According to DFT (r2SCAN), Ag at the Mo position (site 2 of 3) in Nb2W2Mo3C7 [P3m1] (x_Ag = 16.7%) has a density of electronic states g(E) within roughly 0.4 eV on either side of the Fermi level of 0.335 states/eV per atom.
According to DFT (LDA), CaLa2Zn3 [P4/mmm] has a density of electronic states g(E) within roughly 0.4 eV on either side of the Fermi level of 0.798 states/eV per atom.
At the SCAN+rVV10 level, a neutral Sc vacancy (next to 6 N) in Sc3SnCN [P-3m1] (36-atom cell) (remark: doubtful) shows a density of electronic states g(E) within roughly 0.4 eV on either side of the Fermi level of 0.323 states/eV per atom.
At the rev-vdW-DF2 level, YbOCl [C2/m] shows a volume of 18.2 Å3/atom.
According to hybrid DFT (HSE06), the Ga3Al2N3P2(11-20) surface [R3m] (thickness t = 6.8 Å) has a calculated band-gap energy of 1.84 eV.
According to DFT-PBEsol, the ScTaRuFe(110) surface [F-43m] (thickness t = 6.6 Å) has a γ_surf of 2.54 J m-2.
According to DFT-PBEsol, N at the O position (4-fold site) in Ba3Fe2O5Br2 [I213] (1 of 10 replaced) (remark: not the ground state) has a calculated E_LUMO − E_HOMO of 0.185 eV.
According to DFT-PBEsol, the (001) surface of La2Pd2Au3 [C2/m] (6.7 Å film) has a γ_surf of 1.32 J m-2.
At the PET-OMat-S (machine-learned potential) level, Sc4AsTe4 [C2/m] shows a lowest zone-centre optic mode frequency (negative when imaginary) of 63.24 cm-1.
At the DFT-PBEsol level, Se at the P position in Sc6P2S3O [P-1] (1 of 6 replaced) shows a substitution energy of 0.05 eV.
According to hybrid DFT (HSE06), the AgCuIn2Te4(100) surface [I-42m] (thickness t = 9.5 Å) has a calculated band-gap energy of 0.97 eV.
According to DFT (r2SCAN), Ba2CdP2 [Cmc21] has a harmonic average of the effective mass of holes over crystal directions of 0.404 m_0.